RbNaS [P4/nmm, tetragonal], Na-on-Rb antisite by r2SCAN+rVV10 with HSE06 band edges -> 300 K emission peak width (FWHM) for capture of a CBM electron by the +1 charge state 0.41 eV
monoclinic ZrO2 [P21/c, monoclinic], Cr interstitial defect by r2SCAN with HSE06 band edges (remark: further charges may be stable) -> 300 K emission peak width (FWHM) for capture of a CBM electron by the +3 charge state 0.71 eV
wurtzite ZnS [P63mc], P on S's site by hybrid DFT (HSE06) -> 300 K emission peak width (FWHM) for capture of a CBM electron by the 0 charge state 0.37 eV
B-Ta2O5, Er dopant on a Ta site by hybrid DFT (HSE06) (remark: further charges may be stable) -> 300 K emission peak width (FWHM) for capture of a CBM electron by the -1 charge state 0.78 eV
CuAu-ordered InGaP2 [P-4m2], P on Ga's site by hybrid DFT (HSE06) -> photoluminescence linewidth at 300 K for recombination of a valence-band hole with the defect in charge state +1 0.36 eV
HfSnO4 [Cmmm, orthorhombic], missing Sn atom by r2SCAN with HSE06 band edges -> 300 K emission peak width (FWHM) for capture of a CBM electron by the -3 charge state 0.74 eV
Ti2Ir2BiAs [Pm, monoclinic], N dopant on an As site, site 1a: 0.99 0 0.51 by r2SCAN with HSE06 band edges (remark: further charges may be stable) -> photoluminescence linewidth at 300 K for recombination of a valence-band hole with the defect in charge state -3 0.17 eV
cubic Y2O3 [Ia-3, cubic], Si dopant on an O site by r2SCAN with HSE06 band edges -> photoluminescence linewidth at 300 K for recombination of a valence-band hole with the defect in charge state +3 0.61 eV